Simulation summary

cubic boron orthophosphate (F-43m) was studied in r²SCAN (remark: without LO-TO splitting), where its highest phonon wavenumber at q = 0 (without LO–TO splitting) equals 1314 1/cm.
tetragonal AuCs5O2Se (P4/mmm) was studied in optB88-vdW (remark: without LO-TO splitting), where its highest phonon wavenumber at q = 0 (without LO–TO splitting) equals 553 1/cm.
Ga2AlSb3 (I-4m2) (+3.6% uniaxial strain along [100], other dimensions held) was studied in HSE06, where its computed band-gap energy equals 0.76 eV.
Within HSE06, trigonal As2Ba2Sr (P-3m1) (biaxially strained by +1.5% in the (0001) plane, cell otherwise fixed) is found to have a computed minimum direct energy gap of 1.053 eV, a strain energy per atom of 4.143 meV atom⁻¹ and an average of the two in-plane principal stresses (tension taken as positive) of 1.173 GPa.